Compound; Space group; System; Functional; Remark; Result
Ta2AlO6; No. 136; (100) surface, 7.0 Å film; r²SCAN+rVV10; -; work function 4.0 eV
HfZrN2; P-6m2; Na substituting for Hf, 1 in 9; r²SCAN; -; density of states within about 0.4 eV of the Fermi level 0.243 states/eV per atom
Ni6In2N; No. 225; Sn_In defect, 1 in 8; r²SCAN; -; "lattice constant a 7.535 Å; mean distance from the doped site to its 12 nearest neighbours 2.648 Å; change in volume per atom 0.134 %"
Ru4Rh; No. 164; (0001) surface, 21.3 Å film; MACE-MPA-0 (machine-learned potential); -; surface energy 1.9 J/m2
Ti2Mo5; No. 166; -; PET-MAD-S 1.6 (machine-learned potential); -; volume 16 Å³/atom
Sr2Ca2FePtO8; Amm2; -; r²SCAN; -; magnetic moment 0.3 μB/atom
ScTiIrNi; No. 216; -; HSE06; -; computed band gap 0.0 eV
La2Ni2GeSi; No. 99; Va_Ni^{×} defect, 24-atom cell; r²SCAN; -; density of states within about 0.4 eV of the Fermi level 0.793 states/eV per atom
Pd5Se; No. 12; (100) surface, 3.8 Å film; HSE06; -; density of states within about 0.2 eV of the Fermi level 0.603 states/eV per atom
TiTaFeCo; F-43m; -; vdW-DF2; doubtful: it includes the strain energy of another functional's geometry; formation energy -0.2 eV/atom
V2Pt3Se5Te5; No. 8; free-standing 2D crystal, 2 layers; rVV10; -; cleavage energy 0.5 J/m2
SnSi3; P3m1; As substituting for Si (site 3 of 9), 1 in 27; r²SCAN; -; "lattice constant a 4.035 Å; lattice constant c 20.05 Å; mean distance from the doped site to its 4 nearest neighbours 2.574 Å; change in volume per atom 0.237 %"
zeta′-Au5Sn; -; Na_Sn defect, 1 in 4; PBEsol; doubtful; substitution energy -0.1 eV
YScIn2N4; No. 99; (110) surface, 9.4 Å film; HSE12s; -; ionization potential 4.3 eV
SrMgPdSi2; No. 119; -; PBEsol; -; volume 19 Å³/atom
MgCd7Te8; No. 42; -; RS-DDH; -; "computed widest gap near the Fermi level 1.620 eV; computed gap between filled and empty levels 1.620 eV"